First-principles data

r²SCAN run on Cu₃S₂Tl (C2/m) finished: mean Bader basin volume V_Bader of Tl = 28.6 Å³, mean Bader basin volume V_Bader of Cu = 12.2 Å³, mean Bader basin volume V_Bader of S = 21.3 Å³
r²SCAN run on Mo₄Nb₃Ta (Pmmm) finished: mean Bader basin volume V_Bader of Ta = 15.7 Å³, mean Bader basin volume V_Bader of Nb = 15.0 Å³, mean Bader basin volume V_Bader of Mo = 18.1 Å³